compound & system & method & remark & result \\
\hline
substitutional rhenium on an titanium site in a-TiSi & mean over sites & PBEsol on r2SCAN geometries & not checked against measurements; a learned potential made the glass; sites were chosen for an easy hop of the host's atom & barrier to hop into a neighbouring Ti vacancy 1.31 eV \\
La on Ti's site in amorphous TiSi & mean over sites & PBEsol on r2SCAN geometries & not checked against measurements; a learned potential made the glass; only 2 sites gave a value; sites were chosen for an easy hop of the host's atom & barrier to hop into a neighbouring Ti vacancy 0.64 eV \\
substitutional zinc on an titanium site in a-Ti47N33O20 & mean over sites & r²SCAN & not checked against measurements; a learned potential made the glass; some hops end in hardly any well; only 1 site gave a value; sites were chosen for an easy hop of the host's atom & barrier to hop into a neighbouring Ti vacancy 0.12 eV; activation energy of the vacancy hop relative to Ti's own (barrier difference less binding) -0.91 eV \\